Simulation summary

Task: estimate the DFT-r2SCAN result for Ni$_{4}$Co$_{3}$Fe$_{2}$ (C2/m).
Answer: J$_{s}$ 1.66 T and Fermi-level spin polarization -55 %

Q: What does DFT-r2SCAN give for Sn$_{4}$VNb (I4/mcm)?
A: The J$_{s}$ is 0.005 T and the Fermi-level spin polarization is 44 %.

Q: What does DFT-r2SCAN give for AlCu$_{5}$Zr$_{6}$ (Immm)?
A: The J$_{s}$ is 0.19 T and the Fermi-level spin polarization is -45 %.

Q: What does DFT-r2SCAN give for FeMnTiHf (P4mm)?
A: The J$_{s}$ is 0.51 T and the Fermi-level spin polarization is -40 %.

Task: estimate the DFT-r2SCAN result for K2Sr2NpO6 (C2/m).
Answer: J$_{s}$ 0.056 T

Task: estimate the DFT-r2SCAN result for NpPb$_{2}$Ag$_{2}$O$_{6}$ (C2/m).
Answer: J$_{s}$ 0.053 T

Q: What does r2SCAN+U give for Rb2NaCeBr6 (P21/c)?
A: The J$_{s}$ is 0.032 T.

Q: What does r2SCAN+U give for MnOF (Pm)?
A: The J$_{s}$ is 0.93 T and the Fermi-level spin polarization is 100 %.

Task: estimate the DFT-r2SCAN result for Ni4Pt7 (P-1).
Answer: J$_{s}$ 0.48 T and Fermi-level spin polarization -53 %

Q: What does DFT-r2SCAN give for Pt$_{2}$Fe (Immm)?
A: The J$_{s}$ is 1.04 T and the Fermi-level spin polarization is -22 %.

Q: What does DFT-r2SCAN give for CrY$_{3}$C$_{3}$ (Cmcm)?
A: The J$_{s}$ is 0.060 T and the Fermi-level spin polarization is 22 %.

Q: What does r2SCAN+rVV10 give for CuBiRbCl$_{6}$ (C2)?
A: The J$_{s}$ is 0.042 T.

Q: What does DFT-r2SCAN give for SnCuNi$_{6}$ (P-6m2)?
A: The J$_{s}$ is 0.32 T and the Fermi-level spin polarization is -64 %.

Task: estimate the r2SCAN+U result for CoSn2V3(PO4)6 (P1).
Answer: J$_{s}$ 0.15 T

Q: What does DFT-r2SCAN give for Ti2MnNiIr2Ga2 (No. 115)?
A: The J$_{s}$ is 0.27 T and the Fermi-level spin polarization is 0.0 %.

Q: What does r2SCAN+U give for CsCdNpI6 (C2)?
A: The J$_{s}$ is 0.099 T.

Q: What does DFT-r2SCAN give for VCrMgS$_{4}$ (Imma)?
A: The J$_{s}$ is 0.44 T.

Task: estimate the DFT-r2SCAN result for AmS (Fm-3m).
Answer: J$_{s}$ 1.67 T and Fermi-level spin polarization 62 %

Q: What does DFT-r2SCAN give for Sn$_{2}$NiLa$_{6}$ (P-62m)?
A: The J$_{s}$ is 0.081 T and the Fermi-level spin polarization is 82 %.

Task: estimate the DFT-r2SCAN result for Al$_{3}$PdTi$_{2}$ (P6$_{3}$/mmc).
Answer: J$_{s}$ 0.32 T and Fermi-level spin polarization -28 %

Q: What does DFT-r2SCAN give for Pt2AlO6 (Pnnm)?
A: The J$_{s}$ is 0.12 T and the Fermi-level spin polarization is -98 %.

Task: estimate the DFT-r2SCAN result for Sn$_{2}$Sc$_{6}$As (P-62m).
Answer: J$_{s}$ 0.26 T and Fermi-level spin polarization -41 %

Q: What does DFT-r2SCAN give for V$_{3}$ZrS$_{6}$ (P6$_{3}$22)?
A: The J$_{s}$ is 0.064 T and the Fermi-level spin polarization is 100 %.

Q: What does DFT-r2SCAN give for YYbGe$_{2}$O$_{7}$ (C2)?
A: The J$_{s}$ is 0.076 T.